- melt-quenched amorphous aluminum titanium tellurium oxide (Al/(Al+Ti+Te) = 0.34, Ti/(Al+Ti+Te) = 0.13): r2SCAN+rVV10 (remark: a learned potential made the glass) ρ 4.672 g/cm³, modulus of elasticity in tension 64.0 GPa, mean coordination of the cations 4.32, average bond length 1.889 angstrom, formation energy per atom (E_form) -2.03 eV/atom
- melt-quenched amorphous tantalum aluminum titanium oxide (Al/(Ta+Al+Ti) = 0.36, Ti/(Ta+Al+Ti) = 0.26): r2SCAN+rVV10 (remark: a learned potential made the glass) ρ 5.456 g/cm³, modulus of elasticity in tension 111 GPa, mean coordination of the cations 5.18, average bond length 1.906 angstrom, formation energy per atom (E_form) -3.14 eV/atom
- melt-quenched amorphous hafnium zirconium lanthanum oxide (Zr/(Hf+Zr+La) = 0.3, La/(Hf+Zr+La) = 0.28): r2SCAN+rVV10 (remark: a learned potential made the glass) ρ 7.269 g/cm³, modulus of elasticity in tension 115 GPa, mean coordination of the cations 6.58, average bond length 2.232 angstrom, formation energy per atom (E_form) -3.73 eV/atom
- amorphous As35Sb25S24Se16: r2SCAN+rVV10 (remark: a learned potential made the glass) ρ 4.569 g/cm³, modulus of elasticity in tension 21.5 GPa, CN_avg 2.63, average bond length 2.521 angstrom, formation energy per atom (E_form) -0.0528 eV/atom
- melt-quenched amorphous strontium silicon aluminum oxide (Si/(Sr+Si+Al) = 0.23, Al/(Sr+Si+Al) = 0.22): a learned potential ρ 3.750 g/cm³, atomic density 64.42 atoms/nm³, average cation CN 5.465
- amorphous In58Sn36Si6 oxide: r2SCAN+rVV10 (remark: a learned potential made the glass) ρ 6.527 g/cm³, modulus of elasticity in tension 110 GPa, mean coordination of the cations 5.60, average bond length 2.101 angstrom, formation energy per atom (E_form) -1.84 eV/atom
- melt-quenched amorphous silicon germanium aluminum oxide (Ge/(Si+Ge+Al) = 0.31, Al/(Si+Ge+Al) = 0.08): r2SCAN+rVV10 (remark: a learned potential made the glass) ρ 2.734 g/cm³, modulus of elasticity in tension 59.0 GPa, mean coordination of the cations 4.01, average bond length 1.670 angstrom, formation energy per atom (E_form) -2.57 eV/atom
- melt-quenched amorphous ITO (In:Sn = 75:25): r2SCAN+rVV10 (remark: a learned potential made the glass) ρ 6.809 g/cm³, modulus of elasticity in tension 108 GPa, mean coordination of the cations 5.69, average bond length 2.134 angstrom, formation energy per atom (E_form) -1.77 eV/atom
- amorphous As40Ge15Te45: r2SCAN+rVV10 (remark: a learned potential made the glass) ρ 5.232 g/cm³, modulus of elasticity in tension 23.8 GPa, CN_avg 2.72, average bond length 2.594 angstrom, formation energy per atom (E_form) 0.0911 eV/atom
- melt-quenched amorphous AlLaYON (33.5 at.% Al, 4.1 at.% La, 3.3 at.% Y, 55 at.% O and 4.1 at.% N): r2SCAN+rVV10 (remark: a learned potential made the glass) ρ 3.731 g/cm³, modulus of elasticity in tension 128 GPa, mean coordination of the cations 4.79, average bond length 1.974 angstrom, formation energy per atom (E_form) -3.19 eV/atom
- melt-quenched amorphous aluminum hafnium scandium tantalum oxide (Hf/(Al+Hf+Sc+Ta) = 0.32, Sc/(Al+Hf+Sc+Ta) = 0.16, Ta/(Al+Hf+Sc+Ta) = 0.14): r2SCAN+rVV10 (remark: a learned potential made the glass) ρ 6.446 g/cm³, modulus of elasticity in tension 131 GPa, mean coordination of the cations 5.57, average bond length 1.987 angstrom, formation energy per atom (E_form) -3.45 eV/atom
- melt-quenched amorphous SiBON (29.8 at.% Si, 4.9 at.% B, 62 at.% O and 3.3 at.% N): r2SCAN+rVV10 (remark: a learned potential made the glass) ρ 2.248 g/cm³, modulus of elasticity in tension 70.5 GPa, mean coordination of the cations 3.84, average bond length 1.601 angstrom, formation energy per atom (E_form) -2.80 eV/atom
- melt-quenched amorphous Se-Sb-Te (33 at.% Sb and 31 at.% Te, balance Se): r2SCAN+rVV10 (remark: a learned potential made the glass) ρ 5.485 g/cm³, modulus of elasticity in tension 20.2 GPa, average bond length 2.740 angstrom, formation energy per atom (E_form) -0.0881 eV/atom
- melt-quenched amorphous hafnium zirconium magnesium titanium oxide (Zr/(Hf+Zr+Mg+Ti) = 0.23, Mg/(Hf+Zr+Mg+Ti) = 0.1, Ti/(Hf+Zr+Mg+Ti) = 0.08): r2SCAN+rVV10 (remark: a learned potential made the glass) ρ 7.622 g/cm³, modulus of elasticity in tension 143 GPa, mean coordination of the cations 6.19, average bond length 2.092 angstrom, formation energy per atom (E_form) -3.62 eV/atom
- melt-quenched amorphous SiBON (31.9 at.% Si, 5.2 at.% B, 45.3 at.% O and 17.6 at.% N): r2SCAN+rVV10 (remark: a learned potential made the glass) ρ 2.397 g/cm³, modulus of elasticity in tension 93.7 GPa, mean coordination of the cations 3.86, average bond length 1.635 angstrom, formation energy per atom (E_form) -2.28 eV/atom
- melt-quenched amorphous indium silicon tungsten oxide (Si/(In+Si+W) = 0.19, W/(In+Si+W) = 0.13): r2SCAN+rVV10 (remark: a learned potential made the glass) ρ 6.117 g/cm³, modulus of elasticity in tension 92.4 GPa, mean coordination of the cations 5.35, average bond length 2.045 angstrom, formation energy per atom (E_form) -2.11 eV/atom
- melt-quenched amorphous aluminum silicon titanium barium oxide (Si/(Al+Si+Ti+Ba) = 0.35, Ti/(Al+Si+Ti+Ba) = 0.11, Ba/(Al+Si+Ti+Ba) = 0.07): r2SCAN+rVV10 (remark: a learned potential made the glass) ρ 3.046 g/cm³, modulus of elasticity in tension 90.4 GPa, mean coordination of the cations 4.57, average bond length 1.888 angstrom, formation energy per atom (E_form) -3.14 eV/atom
- melt-quenched amorphous hafnium aluminum titanium oxide (Al/(Hf+Al+Ti) = 0.36, Ti/(Hf+Al+Ti) = 0.24): r2SCAN+rVV10 (remark: a learned potential made the glass) ρ 6.243 g/cm³, modulus of elasticity in tension 146 GPa, mean coordination of the cations 5.63, average bond length 1.983 angstrom, formation energy per atom (E_form) -3.45 eV/atom
- melt-quenched amorphous AsSe (atomic ratio As:Se = 10:90): r2SCAN+rVV10 (remark: a learned potential made the glass) ρ 4.225 g/cm³, modulus of elasticity in tension 12.4 GPa, CN_avg 2.10, average bond length 2.377 angstrom, formation energy per atom (E_form) 0.0618 eV/atom
- melt-quenched amorphous zirconium lanthanum oxide (La/(Zr+La) = 0.44): r2SCAN+rVV10 (remark: a learned potential made the glass) ρ 5.910 g/cm³, modulus of elasticity in tension 105 GPa, mean coordination of the cations 6.72, average bond length 2.303 angstrom, formation energy per atom (E_form) -3.74 eV/atom
- melt-quenched amorphous Ge-As-Te-Se (27 at.% As, 27 at.% Te and 14 at.% Se, balance Ge): r2SCAN+rVV10 (remark: a learned potential made the glass) ρ 5.034 g/cm³, modulus of elasticity in tension 26.7 GPa, CN_avg 2.92, average bond length 2.536 angstrom, formation energy per atom (E_form) 0.0203 eV/atom
- melt-quenched amorphous Ge-S-Te (35 at.% S and 15 at.% Te, balance Ge): r2SCAN+rVV10 (remark: a learned potential made the glass) ρ 4.333 g/cm³, modulus of elasticity in tension 33.8 GPa, CN_avg 2.97, average bond length 2.479 angstrom, formation energy per atom (E_form) -0.100 eV/atom
- melt-quenched amorphous SiYON (22.9 at.% Si, 16.6 at.% Y, 39.9 at.% O and 20.6 at.% N): a learned potential ρ 3.912 g/cm³, atomic density 77.34 atoms/nm³, average cation CN 5.105
- melt-quenched amorphous tantalum hafnium zirconium oxide (Hf/(Ta+Hf+Zr) = 0.36, Zr/(Ta+Hf+Zr) = 0.18): r2SCAN+rVV10 (remark: a learned potential made the glass) ρ 8.025 g/cm³, modulus of elasticity in tension 121 GPa, mean coordination of the cations 6.16, average bond length 2.056 angstrom, formation energy per atom (E_form) -3.37 eV/atom
- melt-quenched amorphous titanium tantalum oxide (Ta/(Ti+Ta) = 0.42): r2SCAN+rVV10 (remark: a learned potential made the glass) ρ 5.849 g/cm³, modulus of elasticity in tension 106 GPa, mean coordination of the cations 5.73, average bond length 1.956 angstrom, formation energy per atom (E_form) -3.17 eV/atom
- melt-quenched amorphous lead tungsten tellurium oxide (W/(Pb+W+Te) = 0.4, Te/(Pb+W+Te) = 0.14): r2SCAN+rVV10 (remark: a learned potential made the glass) ρ 7.135 g/cm³, modulus of elasticity in tension 32.7 GPa, mean coordination of the cations 5.46, average bond length 2.233 angstrom, formation energy per atom (E_form) -1.86 eV/atom
- melt-quenched amorphous indium gallium zinc tin oxide (Ga/(In+Ga+Zn+Sn) = 0.17, Zn/(In+Ga+Zn+Sn) = 0.17, Sn/(In+Ga+Zn+Sn) = 0.12): r2SCAN+rVV10 (remark: a learned potential made the glass) ρ 6.471 g/cm³, modulus of elasticity in tension 117 GPa, mean coordination of the cations 5.28, average bond length 2.088 angstrom, formation energy per atom (E_form) -1.80 eV/atom
- amorphous Al67B17Si16 oxide: r2SCAN+rVV10 (remark: a learned potential made the glass) ρ 2.821 g/cm³, modulus of elasticity in tension 115 GPa, mean coordination of the cations 4.23, average bond length 1.729 angstrom, formation energy per atom (E_form) -3.04 eV/atom
- melt-quenched amorphous hafnium yttrium aluminum oxide (Y/(Hf+Y+Al) = 0.28, Al/(Hf+Y+Al) = 0.27): r2SCAN+rVV10 (remark: a learned potential made the glass) ρ 6.821 g/cm³, modulus of elasticity in tension 138 GPa, mean coordination of the cations 5.91, average bond length 2.107 angstrom, formation energy per atom (E_form) -3.65 eV/atom
- melt-quenched amorphous Se-Ge-As (37 at.% Ge and 20 at.% As, balance Se): a learned potential ρ 4.555 g/cm³, atomic density 36.18 atoms/nm³, ⟨CN⟩ 2.965
- melt-quenched amorphous silicon magnesium lanthanum oxide (Mg/(Si+Mg+La) = 0.26, La/(Si+Mg+La) = 0.12): a learned potential ρ 2.991 g/cm³, atomic density 71.74 atoms/nm³, average cation CN 4.548
- melt-quenched amorphous Te-Ge-Sb (30 at.% Ge and 25 at.% Sb, balance Te): r2SCAN+rVV10 (remark: a learned potential made the glass) ρ 5.700 g/cm³, modulus of elasticity in tension 28.4 GPa, CN_avg 2.96, average bond length 2.763 angstrom, formation energy per atom (E_form) 0.0597 eV/atom